rev-vdW-DF2 run on reaction Ni(tmeda)Cl2* + Al* → Ni(tmeda)Cl* + AlCl* on Al/Ni-terminated NiAl(110) precovered with 12.2 Al per nm², 1.64 nm² cell, tmeda: tetramethylethylenediamine (remark: this method missed its lab check on clean surfaces' barriers; the surface itself rearranges; the clean surface was searched harder than the layer; the clean surface's cell may differ in width) finished: energy of the transition state less that on the clean surface, both relative to the gas = -0.60 eV
PBEsol ΔSCF on r2SCAN+rVV10 geometries run on amorphous Al₂O₃ with a surface OH density of 7.2 nm⁻², O atom (bonded to C and Hf, and to Al of the surface) of intact adsorbed Hf(OtBu)4, coverage 0.45 per nm² (remark: not checked against measurements; one small patch, and a learned potential made the glass; the surface is metastable, as it has a lower form; partly dissociated, with a bond stretched by over 18%; a bond of the surface opens) finished: core-level O 1s binding-energy shift (relative to O bonded to C and Hf in gaseous Hf(OtBu)4) = 0.04 eV
DFT-HSE06 run on CuAu-I ordered In₀.₅Ga₀.₅As, Pt_Ga defect, an ordered alloy, in its lowest form at each charge (remark: not checked against measurements) finished: lowest principal value of the elastic dipole (positive if it expands the crystal) (charge 0) = -6.4 eV, middle principal value of the elastic dipole (positive if it expands the crystal) (charge 0) = -2.2 eV, highest principal value of the elastic dipole (positive if it expands the crystal) (charge 0) = 4.3 eV
optB86b-vdW run on heterostructure of monolayer MoS₂ on polar monolayer α-In₂Se₃, √7×√7 on 2×2 cells, rotated by 19°, the polar layer strained to fit, the polar layer's dipole away from MoS2, which lies on its sixfold side (remark: not checked against measurements; sensitive to the choice of valence shells) finished: interlayer binding energy = 18.73 meV/Å², interlayer spacing between the facing atomic planes = 3.220 Å
r2SCAN+rVV10 run on initially bare 4H-SiC(112̄0) after adsorption of 3.7 Br per nm², 1.07 nm² cell (remark: this method missed its lab check on level shifts) finished: shift of the vacuum level from the unmodified surface (against the potential deep in the slab) = 0.40 eV
LAK on r2SCAN geometries run on amorphous In-Ga-Zn oxide (In:Ga:Zn = 1:4:1), Ga atom (bonded to 5 O; 3.36 Å from the defect) at an O vacancy holding one H (charge -1; as H on metal; the missing O was bonded to 1 In, 2 Ga and 1 Zn; nearest metals Ga at 1.7 Å, Zn at 2.1 Å, In at 2.3 Å, Ga at 2.6 Å and Ga at 3.4 Å) (remark: such values missed their lab check; a learned potential made the glass; metals trap two of the electrons, and in HSE06 such forms are almost never as stable as charge +1; includes a lasting rearrangement of the glass) finished: quadrupole coupling C_Q of ⁷¹Ga = 11.7 MHz
rev-vdW-DF2 run on amorphous InGaZnO₄ surface with 6.9 OH groups per nm², band of the symmetric Sn-C stretch of CH3 bonded to Sn (one mode per cell) at the reacting site before the step O-SnMe3* + H2O → O-SnMe2(OH)* + CH4 (earlier: SnMe4 binds at O-H and loses Me as CH4), 1.2 nm² cell (remark: not checked against measurements; one small patch, and a learned potential made the glass) finished: infrared intensity (per cell, field normal to the surface) = 2.4 km/mol
rev-vdW-DF2 run on clean Si₀.₂₅Ge₀.₇₅(001) (2 × 1), band of the antisymmetric C-H stretch of CH3 bonded to Si (2 modes per cell) at the reacting site after the step SiH3CH3(g) → SiH2CH3* + H* (at the two atoms of one dimer (bare Si and bare Si)), 2.5 nm² cell (remark: not checked against measurements; the product may have lower forms) finished: infrared intensity (per cell, field normal to the surface) = 3.6 km/mol